Computed values

amorphous Si3N4 with 4.3 NH2 and 4.3 NH per nm², band of the antisymmetric N-H stretch of weakly hydrogen-bonded NH2 bonded to Si (one mode per cell) at the reacting site after the step N-H* + SiMe3(NMe2) → N-SiMe3* + HNMe2, 1.2 nm² cell by r2SCAN+rVV10 (remark: one small patch, and a learned potential made the glass; the product may have lower forms) -> d_avg of the bonds involved in the stretching mode 1.016 Å, axial component of the bond's Cartesian interatomic force constant 40.3 eV/Å²
C [Fd-3m], interstitial C, net spin 1 μB at charge -1 and 0 μB at charge -2, in a metastable form at charge -1 by DFT (r2SCAN) (remark: one charge would lose its carrier to a band) -> ΔQ (-1/-2) 0.29 amu^½ Å, largest atomic displacement between the -1 and -2 charge states 0.04 Å
an extra Co atom in amorphous SiOₓ with x = 1.5, charge +1, Fermi level at mid-gap, mean over cells' lowest sites by DD-PBE0 on r2SCAN geometries (remark: not checked against measurements; the glass is a bond-switching model; this method may prefer other sites) -> solution energy relative to a free Co atom 0.01 eV
amorphous In-Ga-Zn oxide (In:Ga:Zn = 4:1:1), O atom (bonded to 2 In and 1 Ga; 3.52 Å from the defect) at an O vacancy holding two H (charge 0; as two H on metals; the missing O was bonded to 3 In; nearest metals In at 2.1 Å, In at 2.2 Å, In at 2.2 Å, In at 3.0 Å and In at 3.4 Å) by LAK on r2SCAN geometries (remark: such values missed their lab check; a learned potential made the glass) -> ¹⁷O quadrupole coupling constant (C_Q) 3.70 MHz
Ni2Al3 [P-3m1], dissolved Re, rich limits set by the pure elements or spontaneous vacancies, ignoring other compounds by optB86b-vdW on r2SCAN geometries (remark: the same calculation in r2SCAN missed its lab check; this route is in doubt) -> Q (V_Al mechanism, equilibrium, Ni-rich, from the most stable site) 2.94 eV, equilibrium activation energy Q for diffusion via Al vacancies in the Al-rich limit, measured from its lowest-energy site 5.79 eV
HfO2 (amorphous, initially bare) after HBr adsorption to a surface coverage of 5.0 per square nanometer, A = 1.20 nm² per surface cell by RPBE//r2SCAN+rVV10 (remark: a rebuilt layer, which a real surface needn't reach; one patch of a glass that a learned potential made) -> vacuum level offset between the modified and unmodified surfaces (modified minus unmodified), referenced to the bulk-like region of the slab 0.41 eV
a-InZnO (In:Zn = 1:1), O atom (bonded to 4 In; 3.80 Å from the defect) at interstitial H (charge +1; as a hydroxyl; nearest metals Zn at 2.5 Å, In at 2.6 Å, In at 2.6 Å, In at 2.7 Å and In at 3.1 Å) by LAK on r2SCAN geometries (remark: such values missed their lab check; a learned potential made the glass; includes a lasting rearrangement of the glass) -> ¹⁷O quadrupole coupling constant (C_Q) 2.28 MHz
clean Pt(111) surface, reacted GaEt3 (split into C2H5Ga (on Pt) and 2 × C2H5 (on Pt)), adsorption density 0.94 nm⁻² by r2SCAN on r2SCAN+rVV10 geometries (remark: other products may be lower) -> adsorbate-modified work function 4.55 eV
gaseous RhCp(py), name: (cyclopentadienyl)(pyridine)rhodium by G0W0@ωB97X-D3(BJ)//ωB97X-D3(BJ) (remark: not checked against measurements) -> negative of the energy of occupied level 13 relative to vacuum, counted from the highest, degenerate levels grouped 14.2 eV, negative of the energy of occupied level 14 relative to vacuum, counted from the highest, degenerate levels grouped 15.2 eV, negative of the energy of occupied level 15 relative to vacuum, counted from the highest, degenerate levels grouped 16.3 eV, negative of the energy of occupied level 16 relative to vacuum, counted from the highest, degenerate levels grouped 17.3 eV, negative of the energy of occupied level 17 relative to vacuum, counted from the highest, degenerate levels grouped 17.7 eV, negative of the energy of occupied level 18 relative to vacuum, counted from the highest, degenerate levels grouped 18.1 eV
bond scission in HCOOH* to give HCO* and OH* on Ru(10-15) with a pre-existing CO adlayer of density 8.9 nm⁻², lateral cell area: 1.35 nm² by optB88-vdW//rev-vdW-DF2 (remark: the same calculation in rev-vdW-DF2 missed its lab check on clean surfaces' barriers; the layer rearranges into a higher form than its reference, and a lower one may exist; the barrier may be too high, as the path starts above the reactants' lowest state; the search may have missed a lower arrangement of the layer) -> energy barrier for the surface reaction from the adsorbed initial state 1.10 eV, transition-state energy relative to the separately adsorbed products 1.24 eV
a-InZnO (In:Zn = 1:5), Zn atom (bonded to 4 O; 2.66 Å from the defect) at interstitial H (charge -1; as H on metal; nearest metals In at 1.8 Å, Zn at 2.7 Å, In at 2.8 Å, Zn at 2.9 Å and Zn at 2.9 Å) by DFT (r2SCAN) (remark: not checked against measurements; a learned potential made the glass; usually not the lowest form at this charge; includes a lasting rearrangement of the glass; without the cell's charged background, about 0.2 eV higher per unit of positive charge; with the core hole its sign may differ) -> Zn 1s binding energy shift in the initial-state approximation, relative to the Zn mean in the pristine film 0.04 eV, ΔEB(Zn 1s, initial state) with respect to the same site in the defect-free cell -0.06 eV
H-covered Ge(111), reaction SnCl2(g) + H* → SnHCl2* (insertion in a surface bond) at a surface Ge atom, 1.25 nm² cell by transition-state theory on RPBE//r2SCAN+rVV10 (remark: not checked against measurements) -> decadic logarithm of the rate per available site in 1/s, from the gas phase over the barrier, at 1 Torr and 300 °C -11.9, decadic logarithm of the rate per available site in 1/s, from the gas phase over the barrier, at 1 Torr and 400 °C -9.9, decadic logarithm of the rate per available site in 1/s, from the gas phase over the barrier, at 1 Torr and 500 °C -8.4
F-terminated m-ZrO2(-111) (18.0 F nm⁻²), reaction Zr(OiPr)3* + F* + iPrOH(g) → Zr(OiPr)4* + HF(g) at a top Zr atom (originally bonded to 6 F; already out on the surface, 6.4 Å from its lattice site), 1.33 nm² supercell with the surface rebuilt by rev-vdW-DF2//r2SCAN+rVV10 (remark: not checked against measurements; includes a rearrangement of the surface; the surface has many rebuilt forms, and lower ones may exist; the surface is metastable, as it has a lower form) -> energy change on ligand uptake 0.20 eV
lead zirconium oxide (PbZrO3) [Pbam, #55], Ag_{i} defect by r2SCAN with HSE06 band edges (remark: a lower state may be missing; less sure for a partly filled d or f shell; the carriers may be the host's own; the host's gap is unsure) -> (+3/+1) transition level above the valence band 0.78 eV, (+3/+1) transition level below the conduction band 3.07 eV, (+1/-1) transition level above the valence band 3.31 eV, (+1/-1) transition level below the conduction band 0.55 eV
gaseous LaH(OEt)2, name: diethoxohydridolanthanum by r2SCAN-D4//ωB97X-D3(BJ) (remark: not checked against measurements) -> IP_vert 7.66 eV, IE_ad (rearranged cation structure) 6.70 eV, vertical electron affinity 0.53 eV, electron affinity (adiabatic) 0.59 eV, E(neutral) − E(anion) at the anion's equilibrium geometry 0.68 eV
thermal (non-plasma) ALD of TiSi2 on the Si/Ti-terminated C54-TiSi2(131) surface (lattice axes a < b < c), TiBr4 first, then SiHCl3, then H2, doses: 10 Pa for 2 s then 100 Pa for 10 s then 100 Pa for 10 s, with 5 s purges by a mean-field microkinetic model on optB88-vdW//rev-vdW-DF2 (worse than guessing on published processes) (remark: this model missed its lab check; some by-products' volatility is assumed; etching; that may be false, as this functional puts deposition too far uphill; the amount may depend on the film's assumed reach) -> net Si deposition per ALD cycle at 400 °C -10 atoms/nm², net Ti deposition per ALD cycle at 400 °C -5.0 atoms/nm²